Simulation summary

Compound, Symmetry, System, Method, Remark, Result
distrontium cuprate, Immm, "+2% uniaxial strain along [001], other dimensions held", PBEsol+DMFT, "doubtful: the run may have ended in a false, metastable or unconverged electronic or spin state", max. long-lived d moment (PM state) 0.161 μB; quasi-particle mass in units of the bare band mass 1.695
NiAs-type titanium arsenide, -, at 8 GPa, PBEsol+DMFT, -, max. long-lived d moment (PM state) 0.164 μB; largest instantaneous d-shell moment m_inst 1.605 μB; quasi-particle mass in units of the bare band mass 1.208
AgPd₃, Pmm2, -, PBEsol+DMFT, -, max. long-lived d moment (PM state) 0.102 μB; largest instantaneous d-shell moment m_inst 0.685 μB; quasi-particle mass in units of the bare band mass 1.192
CuTiZr₂, P4/mmm, +1% biaxial strain in the (100) plane, PBEsol+DMFT, -, max. long-lived d moment (PM state) 0.091 μB; largest instantaneous d-shell moment m_inst 1.638 μB; quasi-particle mass in units of the bare band mass 1.046